crystal & space group & case & method & remark & result \\
\hline
Ni3Al & Pm-3m & L12 structure, in tension along [111], other stresses relaxed & PBEsol & past the first instability in PBEsol & transverse strain (perpendicular to the load and to [1-10], at 12.5% tensile strain) -1.8 %; transverse strain (perpendicular to the load and to [1-10], at 15% tensile strain) -2.0 %; transverse strain (perpendicular to the load and to [1-10], at 17.5% tensile strain) -2.3 %; transverse strain (perpendicular to the load and to [1-10], at 20% tensile strain) -2.5 %; transverse strain (perpendicular to the load and to [1-10], at 22.5% tensile strain) -2.6 %; transverse strain (perpendicular to the load and to [1-10], at 25% tensile strain) -2.7 % \\
germanium (Ge) & Fd$\bar{3}$m, no. 227 & ordered alloy with S substituting for 1 of 16 Ge atoms, charge-neutral Ge$_{15}$S cell with R3m symmetry, under [111] uniaxial tensile stress, remaining stresses zero & r2SCAN & - & transverse strain (along [1-10], at 15% tensile strain) -2.3 %; transverse strain (along [1-10], at 17.5% tensile strain) -2.5 %; transverse strain (along [1-10], at 20% tensile strain) -2.7 %; transverse strain (along [1-10], at 22.5% tensile strain) -2.9 % \\
cubic scandium trialuminide (Al$_3$Sc) & Pm$\bar{3}$m, no. 221 & L1_2 structure, at 8 GPa hydrostatic pressure, uniaxial tension along [111], other stresses relaxed, stress and strain measured from the pressurized state & r2SCAN & - & transverse strain (along [1-10], at 15% tensile strain) -1.5 %; transverse strain (along [1-10], at 17.5% tensile strain) -1.7 %; transverse strain (along [1-10], at 20% tensile strain) -1.8 %; transverse strain (along [1-10], at 22.5% tensile strain) -2.0 %; transverse strain (along [1-10], at 25% tensile strain) -2.1 %; transverse strain (along [1-10], at 27.5% tensile strain) -2.1 % \\
ruthenium (Ru) & P6$_3$/mmc, no. 194 & ordered alloy with Ti substituting for 1 of 16 Ru atoms, charge-neutral Ru$_{15}$Ti cell with P$\bar{6}$m2 symmetry, under [0001] uniaxial tensile stress, remaining stresses zero & r2SCAN & run without spin, though a magnetic state lies lower at the highest stress & transverse strain (along [2-1-10], at 1% tensile strain) -0.2 %; transverse strain (along [2-1-10], at 2.5% tensile strain) -0.6 %; transverse strain (along [2-1-10], at 5% tensile strain) -1.0 %; transverse strain (along [2-1-10], at 7.5% tensile strain) -1.5 %; transverse strain (along [2-1-10], at 10% tensile strain) -1.9 %; transverse strain (along [2-1-10], at 12.5% tensile strain) -2.3 % \\
cubic copper(I) iodide (CuI) & F$\bar{4}$3m, no. 216 & under uniaxial tension along [110], all other stress components relaxed & r2SCAN & past the first instability in r2SCAN & transverse strain (perpendicular to the load and to [001], at 17.5% tensile strain) 2.3 %; transverse strain (perpendicular to the load and to [001], at 20% tensile strain) 2.7 %; transverse strain (perpendicular to the load and to [001], at 22.5% tensile strain) 3.2 %; transverse strain (perpendicular to the load and to [001], at 25% tensile strain) 3.4 % \\
rhombohedral lithium niobate (LiNbO$_3$) & R3c, no. 161 & LiNbO$_3$ prototype, [0001] compression, all other stresses zero & r2SCAN & past the first instability in r2SCAN & transverse strain (perpendicular to the load and to [2-1-10], at 16% compressive strain) 4.5 % \\
hexagonal niobium disilicide (NbSi$_2$) & P6$_2$22, no. 180 & C40, tension ∥ [10$\bar{1}$0], all other σ$_{ij}$ = 0 & r2SCAN & - & transverse strain (perpendicular to the load and to [-12-10], at 15% tensile strain) -2.2 %; transverse strain (perpendicular to the load and to [-12-10], at 17.5% tensile strain) -2.8 %; transverse strain (perpendicular to the load and to [-12-10], at 20% tensile strain) -3.9 % \\
cubic hafnium carbide (HfC) & Fm$\bar{3}$m, no. 225 & under uniaxial tension along [110], all other stress components relaxed & r2SCAN & - & transverse strain (along [001], at 15% tensile strain) -2.6 % \\
cubic zirconium nitride (ZrN) & Fm$\bar{3}$m, no. 225 & under uniaxial compression along [100], all other stress components relaxed & r2SCAN & - & transverse strain (perpendicular to the load and to [010], at 12% compressive strain) 2.7 % \\
molybdenum (Mo) & Im$\bar{3}$m, no. 229 & ordered alloy with Rh substituting for 1 of 16 Mo atoms, charge-neutral Mo$_{15}$Rh cell with Pm-3m symmetry, uniaxial tensile loading along [100], all other stress components relaxed to zero & r2SCAN & - & transverse strain (perpendicular to the load and to [010], at 12.5% tensile strain) -3.7 %; transverse strain (perpendicular to the load and to [010], at 13.8% tensile strain) -4.2 %; transverse strain (perpendicular to the load and to [010], at 15% tensile strain) -4.7 % \\
tungsten (W) & Im$\bar{3}$m, no. 229 & ordered alloy with Te substituting for 1 of 16 W atoms, charge-neutral W$_{15}$Te cell with Pm-3m symmetry, uniaxial tensile loading along [100], all other stress components relaxed to zero & r2SCAN & - & transverse strain (along [010], at 1% tensile strain) -0.3 %; transverse strain (along [010], at 2.5% tensile strain) -0.8 %; transverse strain (along [010], at 5% tensile strain) -1.6 %; transverse strain (along [010], at 7.5% tensile strain) -2.3 %; transverse strain (along [010], at 10% tensile strain) -3.1 %; transverse strain (along [010], at 12.5% tensile strain) -3.9 % \\
titanium nitride (TiN) & Fm$\bar{3}$m, no. 225 & ordered alloy with Sc substituting for 1 of 8 Ti atoms, neutral Ti7ScN8 cell of symmetry Fm-3m, in tension along [100], other stresses relaxed & r2SCAN & - & transverse strain (perpendicular to the load and to [010], at 1% tensile strain) -0.2 %; transverse strain (perpendicular to the load and to [010], at 2.5% tensile strain) -0.4 %; transverse strain (perpendicular to the load and to [010], at 5% tensile strain) -0.8 %; transverse strain (perpendicular to the load and to [010], at 7.5% tensile strain) -1.2 %; transverse strain (perpendicular to the load and to [010], at 10% tensile strain) -1.5 %; transverse strain (perpendicular to the load and to [010], at 12.5% tensile strain) -1.8 % \\
tetragonal titanium dioxide (TiO$_2$) & I4$_1$/amd, no. 141 & anatase-type lattice, tensile strain along [001] under uniaxial stress, other stresses relaxed & r2SCAN & past the first instability in r2SCAN & transverse strain (perpendicular to the load and to [100], at 17.5% tensile strain) -5.1 %; transverse strain (perpendicular to the load and to [100], at 20% tensile strain) -5.7 %; transverse strain (perpendicular to the load and to [100], at 22.5% tensile strain) -6.3 %; transverse strain (perpendicular to the load and to [100], at 25% tensile strain) -6.9 % \\
copper (Cu) & Fm$\bar{3}$m, no. 225 & ordered alloy with Os substituting for 1 of 16 Cu atoms, neutral Cu$_{15}$Os cell of space group Im-3m, uniaxial tension along [110], other stress components relaxed & r2SCAN & run without spin, though a magnetic state lies lower at the highest stress & transverse strain (perpendicular to the load and to [001], at 10% tensile strain) 4.6 % \\
hexagonal molybdenum phosphide (MoP) & P$\bar{6}$m2, no. 187 & WC prototype, [0001] tensile loading, all other stresses zero & r2SCAN & past the first instability in r2SCAN & transverse strain (along [2-1-10], at 17.5% tensile strain) -5.9 %; transverse strain (along [2-1-10], at 20% tensile strain) -6.8 %; transverse strain (along [2-1-10], at 22.5% tensile strain) -7.7 %; transverse strain (along [2-1-10], at 25% tensile strain) -8.5 %; transverse strain (along [2-1-10], at 27.5% tensile strain) -9.2 %; transverse strain (along [2-1-10], at 30% tensile strain) -9.9 % \\
NiAl3 & Pnma & cementite-type structure, axes c < a < b, in tension along [001], other stresses relaxed & r2SCAN & - & transverse strain (along [100], at 1% tensile strain) -0.3 %; transverse strain (along [100], at 2.5% tensile strain) -0.7 %; transverse strain (along [100], at 5% tensile strain) -1.4 %; transverse strain (along [100], at 7.5% tensile strain) -1.9 %; transverse strain (along [100], at 10% tensile strain) -2.5 %; transverse strain (along [100], at 12.5% tensile strain) -3.2 % \\